Simulation summary

| formula | symmetry | system | method | computed energy gap [eV] | experimental value |
|---|---|---|---|---|---|
| InGaO3 | R3c | +1.5% (0001) biaxial strain | PBE0 | 3.9 | unstrained InGaO3 (β-Ga2O3 type, C2/m): band gap = 3.3 eV (approximate) |